DFT results

crystal  symmetry  theory  result
AuSc4Se2S  P2/m  r2SCAN  PDOS(E_F) of gold 5d orbitals per eV per atom of Au 0.068; PDOS(E_F) of scandium 3d orbitals per eV per atom of Sc 0.92; PDOS(E_F) of selenium 4p orbitals per eV per atom of Se 0.089; PDOS(E_F) of sulfur 3p orbitals per eV per atom of S 0.042
MoCrNiRu  Pmmm  r2SCAN  average QTAIM charge of Mo 0.49 e; average QTAIM charge of Cr 0.67 e; average QTAIM charge of Ni -0.48 e; average QTAIM charge of Ru -0.69 e
CaAg2HfF8  Pmmm  r2SCAN  nearest-neighbour bond length d(Hf–F) 2.06 Å; nearest-neighbour bond length d(Ca–F) 2.29 Å; nearest-neighbour bond length d(Ag–F) 2.40 Å
LiBC4N4  P-43m  r2SCAN  elastic modulus c11 33.8 GPa; elastic modulus c12 28.1 GPa; elastic modulus c44 8.7 GPa